Computed values

Compound & Space group & Case & Method & Remark & Result & lab value \\
\hline
ZnHg3S4 & R3m, rhombohedral & - & GW (G0W0 from HSE06) & - & calculated smallest direct gap 0.877 eV & - \\
TbPtP & F-43m, cubic & - & PBEsol+U+SOC & - & net magnetic moment 1.98 μB/atom & - \\
Ta6PdSn & P3, trigonal & - & r2SCAN & - & formation energy -0.08 eV/atom & - \\
C2H6Br5SeTa & Cmc21, orthorhombic & under biaxial strain of +1.6% in the (100) plane, other dimensions fixed & rVV10 & - & hole mass (harmonic mean over directions) 2.455 m_e; energy relative to the unstrained cell 0.840 meV/atom; mean in-plane stress, positive in tension 0.420 GPa & - \\
C7H11NO5 & P-1, triclinic & under uniaxial strain of +2% in the [010] direction & r2SCAN & doubtful & hole mass (harmonic mean over directions) 7.529 m_e & - \\
Mn13Fe3 & Amm2, orthorhombic & under biaxial strain of +2.4% in the (100) plane, other dimensions fixed & r2SCAN & - & net magnetic moment 3.52 μB/atom & - \\
AuAgF6 & P3 & - & HSE06 & doubtful: it includes the strain energy of another functional's geometry & energy relative to the R-3 order 88.19 meV/atom & - \\
tristrontium aluminate & R-3c, rhombohedral & - & LDA & doubtful: it includes the strain energy of another functional's geometry & formation energy -3.13 eV/atom & Sr3Al2O6 (Pa-3): formation enthalpy -3544.7 kJ/mol (298 K) \\